Calculated properties

compound	space group	method	remark	bulk/shear modulus ratio	longitudinal sound velocity [km s⁻¹]	transverse acoustic velocity [km s⁻¹]	mean acoustic wave velocity [km s⁻¹]	Debye temperature θ$_{D}$ [K]	minimum phonon thermal conductivity [W/(m K)]
La$_{2}$FeAuC	P4/mmm	r2SCAN	metallic, and in good metals electrons carry most of the heat	2.22	4.09	2.17	2.42	259	0.60
BaMnSe$_{2}$	P2$_{1}$/c	r²SCAN+rVV10	-	2.12	3.66	1.97	2.20	214	0.45
V$_{3}$SiC	Pnma	r2SCAN	metallic, and in good metals electrons carry most of the heat	1.65	8.57	4.97	5.51	729	2.0
Zr6AgAu	I4/mmm	r2SCAN	metallic, and in good metals electrons carry most of the heat	2.34	4.58	2.39	2.67	286	0.67